Ba3FInO4 [I4/mcm, tetragonal]
functional: HSE06 hybrid DFT
calculated band gap: 4.75 eV

Hf4InGaC2 [R-3m]
functional: DFT (PBEsol)
calculated band gap: 0.00 eV

Ge2PtTi [Pmc2_1, orthorhombic], +1.5% uniaxial deformation along [010]
functional: DFT (PBEsol)
density of states within about 0.2 eV of the Fermi level: 0.604 states/eV per atom
energy relative to the unstrained cell: 1.369 meV/atom
uniaxial stress, positive in tension: 1.601 GPa

As2KSn2 [R-3m, rhombohedral]
functional: DFT-LDA
density of states within about 0.2 eV of the Fermi level: 0.354 states/eV per atom

BaH5RhSr [Imm2, orthorhombic], +1.2% uniaxial deformation along [100]
functional: HSE06 hybrid DFT
remark: doubtful: the k-points may have missed a band edge, or a crossing of bands
calculated smallest direct gap: 1.303 eV

CGe4Si [P3m1, trigonal]
functional: GFN1-xTB (tight binding)
density of states within about 0.2 eV of the Fermi level: 0.124 states/eV per atom

AuLi2 [Pnma]
functional: DFT (PBEsol)
volume: 14.8 Å³/atom

MgMn4S3Se2 [R3m]
functional: r2SCAN meta-GGA
remark: not the ground state
magnetic moment: 2.00 μB/atom